Calculated properties

crystal	system	functional	remark	bond dissociation energy at 0 K [eV]
gas-phase dissociation Co(CO)2(NO)(py) → Co(CO)2(py) + NO	py: pyridine	PBE0-D3(BJ)//ωB97X-D3(BJ)	not checked against measurements	1.95